According to r2SCAN+rVV10//rev-vdW-DF2, the reaction Al(dmap)(CH3)2* → Al(dmap)(CH3)* + CH3* on Al-terminated θ-CuAl2(001) precovered with 3.3 dmap per nm² (1.83 nm² cell, dmap: 1-dimethylamino-2-propoxide) (remark: the same calculation in rev-vdW-DF2 missed its lab check on clean surfaces' barriers; the surface itself rearranges; the layer rearranges into a higher form than its reference, and a lower one may exist) has an activation energy from the adsorbed reactant of 2.03 eV, a reverse activation energy relative to the separately adsorbed products of 0.82 eV and a transition-state energy relative to the gas-phase reactant of 1.41 eV.
According to HSE06 on r2SCAN geometries, a Zn atom (bonded to 3 O; to 4 O without the defect; 2.01 Å from the defect) at an O vacancy (charge 0; the missing O was bonded to 2 In and 1 Zn; nearest metals In at 1.8 Å, Zn at 2.0 Å, In at 2.1 Å, In at 3.5 Å and Ga at 3.5 Å) in amorphous In-Ga-Zn oxide (In:Ga:Zn = 4:2:3) (remark: such values missed their lab check; a learned potential made the glass) has a C_Q(⁶⁷Zn) of 48.1 MHz.
According to HSE06 (partly with r2SCAN force constants) + T-matrix and Boltzmann transport, V on In's site in ZnInGaO4 in R3m (ordered model, charge +2, no free-carrier scattering, averaged over directions) (remark: the same calculation in r2SCAN missed its lab check on dopants that give free carriers; the defect's scattering is probably a little low; the change in the bonds probably reaches beyond the atoms calculated; the real, disordered material conducts heat much less well) has a defect density threshold for 50% suppression of κph at room temperature of 3.8e+20 cm⁻³.
At the optB86b-vdW on r2SCAN geometries level, Zn migration by the interstitial mechanism in Ti in P63/mmc (remark: the same calculation in r2SCAN missed its lab check) shows an energy of the highest transition state relative to the substitutional impurity of 2.69 eV.
According to PBEsol, a single Co atom adsorbed at the B step edge (triangular microfacet) of Ir(111) (remark: the same calculation in r2SCAN+rVV10 missed its lab check on barriers) has an activation energy for adatom hopping on the upper terrace of 0.309 eV, a diffusion barrier for hopping along the lower step edge of 0.545 eV, a barrier for adatom descent by rolling over the step edge, from the upper-edge site of 0.358 eV, an Ehrlich–Schwoebel barrier for hopping (step-descent saddle energy minus terrace saddle energy) of 0.112 eV, an Eex for descent of the step (from the upper edge) of 0.781 eV and an additional step-edge barrier for exchange descent, taken as descent saddle energy minus terrace saddle energy of 0.536 eV.
At the HSE06 level, a Ga atom (bonded to 4 O at 1.85 to 1.89 Å and 1 F at 2.17 Å; bonded to the added F; 3.6 Å into the amorphous In3GaZn2O8 from the interface) at an O vacancy with added F (charge +1; 2.8 Å into the amorphous In3GaZn2O8 from the interface) in a stack of a-HfO2/a-In3GaZn2O8 stack (remark: one small model of the interface) shows a ground-state IAO charge of Ga of 1.08 e.
According to PBEsol ΔSCF on r2SCAN+rVV10 geometries, a surface Si atom (bonded to H and 2 Si, and to O of the adsorbate; 1.5 Å below the adsorbate-free surface's top heavy atom) beside reacted SO2 (inserted into a surface Si-Si bond) on Si(100)-(2×1) with every dimer capped by one OH and one H, the OH groups aligned on one side of the row (surface coverage 0.85 nm⁻²) (remark: its lab check passed, but had no case like this; the surface is metastable, as it has a lower form; other products may be lower) has a binding energy Eb of the silicon 2p3/2 level with respect to the vacuum level of the surface without adsorbates (calibrated to one measured line) of 104.70 eV and a Si 2p3/2 BE shift from the substrate signal of 0.99 eV.
At the LAK on r2SCAN geometries level, a Ga atom (bonded to 4 O; 3.58 Å from the defect) at an O vacancy with one H 2.3 Å away (charge -1; as H on metal; the missing O was bonded to 1 In, 2 Ga and 1 Zn; the metals nearest to the vacant site are Ga at 1.6 Å, In at 1.7 Å, Ga at 2.5 Å, Zn at 2.6 Å and In at 3.7 Å) in amorphous oxide with a metal composition of In:Ga:Zn = 1:2:1 (remark: such values missed their lab check; a learned potential made the glass; metals trap two of the electrons, and in HSE06 such forms are almost never as stable as charge +1) shows a ⁷¹Ga QCC (C_Q) of 23.7 MHz.